Computed values

[HSE] bixbyite In2O3 (space group Ia-3), F on O's site next to interstitial F, charge +1, spin 1/2, about C1 symmetry, nucleus: In with 6 O at 2.11 to 2.21 Å, 4.52 Å from the atom with the most spin (remark: the isotropic part lacks core polarization): principal ¹¹⁵In hyperfine coupling constant of smallest magnitude = -180 MHz, indium-115 hyperfine tensor eigenvalue with the second-largest absolute value = -196 MHz, ¹¹⁵In HFC tensor principal value of greatest magnitude = -199 MHz